formula  case  method  remark  N 1s initial-state CLS (binding-energy scale, perfect-crystal reference) of one atom at a distance of 1.0 Å from the defect centre [eV]  N 1s initial-state CLS (binding-energy scale, perfect-crystal reference) of one atom at a distance of 2.2 Å from the defect centre [eV]  N 1s initial-state CLS (binding-energy scale, perfect-crystal reference) of one atom at a distance of 2.4 Å from the defect centre [eV]  Si 2p initial-state CLS (binding-energy scale, perfect-crystal reference) of one atom at a distance of 2.6 Å from the defect centre [eV]  Si 2p initial-state CLS (binding-energy scale, perfect-crystal reference) of one atom at a distance of 2.7 Å from the defect centre [eV]  N 1s initial-state CLS (binding-energy scale, perfect-crystal reference) of one atom at a distance of 2.7 Å from the defect centre [eV]
β-N$_4$Si$_3$  Mg-Ti pair (MgSi–TiSi), q = -2  r2SCAN  such values missed their lab check  -2.19  -1.56  -2.69  -1.69  -1.34  -1.26